First-principles data

## transition state for N penetration into the Pt(111) surface, most weakly bound N adatom at a coverage of 10.6 atoms/nm² (5 per cell), the rest remaining adsorbed, between its most stable surface site and its most stable subsurface site within 2.15 Å of the surface
rev-vdW-DF2 results
N z-coordinate relative to the top atoms of the clean slab (positive towards vacuum): 0.06 Å
closest nitrogen–platinum contact distance: 1.91 Å
distance from N to its nearest N neighbor in the adlayer: 2.64 Å
Bader effective charge of N: -0.63 e